[r2SCAN] Y2PtN2 (#139): per cent change in a-axis length for a unit-cell volume change of 1 per cent = 0.37, linear strain along c (%) per 1% increase in volume = 0.25
[r2SCAN] AgGeF5 (#15): per cent change in a-axis length for a unit-cell volume change of 1 per cent = 0.22, percent change in lattice parameter b per 1% change in volume = 0.75, linear strain along c (%) per 1% increase in volume = 0.10
[r2SCAN] TiGeSb (#129): per cent change in a-axis length for a unit-cell volume change of 1 per cent = 0.33, linear strain along c (%) per 1% increase in volume = 0.34
[r²SCAN+rVV10] Ba3Ge2N2 (P21/m): per cent change in a-axis length for a unit-cell volume change of 1 per cent = 0.32, percent change in lattice parameter b per 1% change in volume = 0.42, linear strain along c (%) per 1% increase in volume = 0.24
[r²SCAN+U] Cr2(SO4)3 (#148): per cent change in a-axis length for a unit-cell volume change of 1 per cent = 0.37, linear strain along c (%) per 1% increase in volume = 0.26
[r2SCAN] La2SiO5 (#15): per cent change in a-axis length for a unit-cell volume change of 1 per cent = 0.37, percent change in lattice parameter b per 1% change in volume = 0.43, linear strain along c (%) per 1% increase in volume = 0.31
[r²SCAN+U] K6Co2O5 (P42/mnm): per cent change in a-axis length for a unit-cell volume change of 1 per cent = 0.41, linear strain along c (%) per 1% increase in volume = 0.18
[r2SCAN] AgTaF6 (#132): per cent change in a-axis length for a unit-cell volume change of 1 per cent = 0.29, linear strain along c (%) per 1% increase in volume = 0.42
[r2SCAN] Ca3RuO6 (#148): per cent change in a-axis length for a unit-cell volume change of 1 per cent = 0.28, linear strain along c (%) per 1% increase in volume = 0.43
[r2SCAN] stannite Cu2ZnGeS4 (#121): per cent change in a-axis length for a unit-cell volume change of 1 per cent = 0.33, linear strain along c (%) per 1% increase in volume = 0.34
[r2SCAN] MnNiAs (#189): per cent change in a-axis length for a unit-cell volume change of 1 per cent = 0.31, linear strain along c (%) per 1% increase in volume = 0.38
[r2SCAN] Li2SiF6 (#150): per cent change in a-axis length for a unit-cell volume change of 1 per cent = 0.27, linear strain along c (%) per 1% increase in volume = 0.45
[r2SCAN] CaRh2B2 (Fddd): per cent change in a-axis length for a unit-cell volume change of 1 per cent = 0.40, percent change in lattice parameter b per 1% change in volume = 0.29, linear strain along c (%) per 1% increase in volume = 0.31
[r2SCAN] HfBeSi (P63/mmc): per cent change in a-axis length for a unit-cell volume change of 1 per cent = 0.29, linear strain along c (%) per 1% increase in volume = 0.41
[r²SCAN+U] Sr2Co(BO3)2 (#12): per cent change in a-axis length for a unit-cell volume change of 1 per cent = 0.28, percent change in lattice parameter b per 1% change in volume = 0.17, linear strain along c (%) per 1% increase in volume = 0.51
[r2SCAN] h-WO3 (#193): per cent change in a-axis length for a unit-cell volume change of 1 per cent = 0.40, linear strain along c (%) per 1% increase in volume = 0.21